Calculated properties

compound	symmetry	case	functional	remark	top zone-centre optical mode [cm⁻¹]
AgTi3	Pm-3n, cubic	-2% biaxial strain in the (001) plane	hybrid DFT (HSE06)	without LO-TO splitting	320
AuAs	P4/nmm, tetragonal	-	rev-vdW-DF2	without LO-TO splitting	162
As2Sb2S3Te3	R-3m, rhombohedral	-	rVV10	without LO-TO splitting	247
Pb4PdPt	P4/mmm, tetragonal	-	HISS	without LO-TO splitting	119
Pt5Ti	Cmmm, orthorhombic	-	DFT (r2SCAN)	without LO-TO splitting	226
Al4N2PSb	Cm, monoclinic	-	SevenNet-l3i5 (machine-learned potential)	without LO-TO splitting	522
VB2	R-3m, rhombohedral	-	DFT (r2SCAN)	without LO-TO splitting	989
AlAuCa	P4/nmm, tetragonal	-	DFT (PBEsol)	without LO-TO splitting	282
Cs5F4Cl	C2/m, monoclinic	+2.25% shear strain between [100] and [010]	DFT (r2SCAN)	without LO-TO splitting	201
CuKSe	Cmcm, orthorhombic	-	hybrid DFT (HSE06)	without LO-TO splitting	306
SnGaCa2	P4/mmm, tetragonal	-	HSE12s	without LO-TO splitting	208
Zn4MgSe5	R3m, rhombohedral	-	PET-MAD-S 1.6 (machine-learned potential)	without LO-TO splitting	331
TiNb5C3	R3	-	DFT (PBEsol)	without LO-TO splitting	655
In2Al5As4Bi3	R3m, rhombohedral	on the lattice of In2Al5As4Sb3	DFT (r2SCAN)	without LO-TO splitting	379
Pd2B	Pnnm	+1% uniaxial strain along [001]	HSEsol	without LO-TO splitting	589
MgCa2Ba	P4/mmm, tetragonal	-	hybrid DFT (HSE06)	without LO-TO splitting	173